Q: What does GGA-PBEsol give for ScSn [#63]?
A: The lowest optical-branch frequency at the BZ center (negative for an imaginary mode) is 70.74 cm⁻¹, the EPC constant λ is 0.288 and the electronic MFP λ_e (T = 300 K) is 7.673 nm.

Task: estimate the HSE result for RhCuTe4 [#10] (at 4 GPa).
Answer: lowest optical-branch frequency at the BZ center (negative for an imaginary mode) 71.20 cm⁻¹

Q: What does N12 give for HfVPd2Si4 [#123]?
A: The lowest optical-branch frequency at the BZ center (negative for an imaginary mode) is 76.70 cm⁻¹.

Task: estimate the HISS result for Y2NiZn [#38].
Answer: lowest optical-branch frequency at the BZ center (negative for an imaginary mode) 74.91 cm⁻¹